Computed values

calcium yttrium aluminum silicide (CaYAl₂Si₂) [C2/m] by r2SCAN meta-GGA => Debye temperature (elastic) 485.3 K
Al8PNAs2Bi2Sb2 [Pm] by PET-OMAD-S (machine-learned potential) => Debye temperature (elastic) 252.9 K
TiNb₂Mo₆ intermetallic [P-1] by DFT (PBEsol) => Debye temperature (elastic) 415.7 K
hafnium vanadium oxide (HfV₂O₆) [C2/m] by DFT (PBEsol) => Debye temperature (elastic) 379.1 K